{"formula": "the reaction Al(CH3CH(CH2)CH3)2* + NiCl2* → Al(CH3CH(CH2)CH3)2Cl* + NiCl* on Al-terminated Ni2Al3(10-11)", "xc": "harmonic transition-state theory on optB88-vdW//rev-vdW-DF2", "remark": "the same calculation in rev-vdW-DF2 missed its lab check on barriers; a lower path, on which other bonds change too, may exist", "log10 of the forward rate constant in s⁻¹ (200 °C, per site at unit coverages)": 3.7, "log10 of the forward rate constant in s⁻¹ (300 °C, per site at unit coverages)": 5.3, "log10 of the forward rate constant in s⁻¹ (400 °C, per site at unit coverages)": 6.5, "log10 of the backward rate constant in s⁻¹ (300 °C, per site at unit coverages)": 4.0}
{"formula": "alpha-alumina", "sg": "R-3c, no. 167", "case": "defect pair of Si on the Al site and Ca on the Al site, charge +1, spin 1/2, about C1 symmetry, nucleus: Ca with 6 O at 2.06 to 2.36 Å, part of the defect, 4.07 Å from the atom with the most spin", "xc": "PBEsol on HSE06 geometries", "quadrupole coupling eQVzz/h of ⁴³Ca [MHz]": -4.80, "net spin on the atom (in its Voronoi cell) [electrons]": 0.017}
{"formula": "Ga7AlAs8", "sg": "F-43m", "case": "Pt on Ga's site, an ordered alloy, on the 4a site with 4 As neighbours at a mean 2.46 Å", "xc": "HSE06", "remark": "spin-orbit coupling matters here, and is left out; less sure for a partly filled d or f shell; a charge may not be stable", "transition level above valence band (-1/-2) [eV]": 1.25, "transition level below conduction band (-1/-2) [eV]": 0.23}
{"formula": "a-Si:H with C_H = 10 at.% (simulation cell: H12Si108)", "case": "reaction Si-H + H2S → Si-SH + H2 of one molecule with one Si-H bond, single 1.5 Å Si–H bond, a low-TS choice, attacked Si linked to 1 H and 3 Si, leaving H linked to 1 Si", "xc": "r2SCAN+rVV10", "remark": "this method missed its lab check on reaction energies; a learned potential made the glass; some cells of the glass have a lower form", "free energy of reaction (each gas at 1 bar, with the by-product removed to the gas, 25 °C) [eV]": -0.21, "free energy of reaction (each gas at 1 bar, with the by-product removed to the gas, 400 °C) [eV]": -0.09, "free energy of reaction (each gas at 1 bar, with the by-product removed to the gas, 900 °C) [eV]": 0.02}